Calculated properties

At the PET-OMat-S (machine-learned potential) level, the point defect Vac_Si^{0} (next to 4 Co) in V3Co2NiSi3 (P3m1, #156) (36-atom cell, from the pure elements) shows a formation energy of 3.18 eV.
According to r²SCAN, an orthorhombic calcium titanium trioxide(001) slab (5.3 Å film) has an ionization potential of 6.32 eV.
According to DFT-LDA, InGa2AlSb4 (Cm, #8) (remark: doubtful: the gap is so narrow that the bands may be inverted) has a mean electron effective mass of 0.02 electron masses.
At the GGA-PBEsol level, ScInN2 (P4/mmm, #123) (remark: doubtful) shows a hole mass (harmonic mean over directions) of 0.509 m_e.
According to r²SCAN, Sc3AlN4 (Pm-3m) has a highest zone-centre vibration of the computed cell of 576.8 cm⁻¹ and an energy of mixing from ScN and AlN in the Fm-3m structure of 138.0 meV/atom.
At the PBE+D3(BJ) level, a sheet of ZrSe3 (P21/m) (1 layer) shows a cleavage energy of 0.44 J/m².
At the r²SCAN level, a neutral O vacancy (3-fold site) in InAl3O6 (R3) (40-atom cell, from the pure elements) (remark: doubtful: it includes the strain energy of another functional's geometry) shows a formation energy of 6.77 eV.
At the r²SCAN level, ScZr (P3m1, #156) shows a density of states within about 0.4 eV of the Fermi level of 1.279 states/eV per atom.
At the PBE+SOC level, a (100) slab of white tin (elemental tin) (14.5 Å film) shows a density of states within about 0.2 eV of the Fermi level of 0.512 states/eV per atom.
According to GGA-PBEsol, a NbW(100) slab (Cmmm, #65) (6.4 Å film) has a mean distance to the nearest neighbour of 2.643 Å, a distance between the film's outermost nuclei of 4.769 Å and a shortest distance between two atoms of 2.606 Å.
According to DFT-LDA, a WMoSi4(100) slab (Cmmm, #65) (11.2 Å film) has a mean distance to the nearest neighbour of 2.524 Å, a distance between the film's outermost nuclei of 9.028 Å and a shortest distance between two atoms of 2.484 Å.
At the PET-OMat-S (machine-learned potential) level, GaAlAsSb (P3m1, #156) shows an elastic constant C44 of 26.34 GPa, a Poisson's ratio (Hill average) of 0.253, a Vickers hardness (empirical estimate) of 4.813 GPa, a longitudinal speed of sound in a polycrystal of 4.600 km/s, a transverse speed of sound in a polycrystal of 2.643 km/s and an elastic Debye temperature of 292.4 K.